Calculated properties

When LiLa2CuO2S2 (No. 115) ((100) biaxial strain, ε = +1.6%) is calculated with r2SCAN, the lowest optical-branch frequency at the BZ center (negative for an imaginary mode) is 60.17 cm-1, the mean high-frequency relative permittivity is 5.723 and the static refractive index n(0) averaged over directions is 2.392. We ran sX-LDA on Lu2O2Se (No. 164) and found that its calculated E_g (direct) is 2.708 eV. We ran r2SCAN on Li2HgSe2 (I4/mmm) and found that its conduction-band effective mass is 0.26 mₑ. We ran r2SCAN+D3(BJ) on In2Ga2STe3 (No. 156) ((0001) biaxial strain, ε = +3%) and found that its V/N is 31.9 Å^3/atom. When SrNiGe2 (No. 166) is calculated with HSE06 (remark: doubtful: it includes the strain energy of another functional's geometry), the formation energy per atom is -0.53 eV atom⁻¹. We ran SevenNet-l3i5+D3(BJ) (machine-learned potential) on In6NP4As (R3) (-1% biaxial strain in the (0001) plane) (remark: without LO-TO splitting) and found that its highest Γ-point phonon frequency is 386 cm-1. When CaWO4 (I41/a) is calculated with r2SCAN, the calculated E_gap is 4.49 eV. We ran r2SCAN on Y2O2Te (No. 139) ((110) biaxial strain, ε = -0.8%) and found that its strain energy per atom is 1.514 meV/atom and its half-trace of the in-plane stress tensor (compression negative) is -1.451 GPa.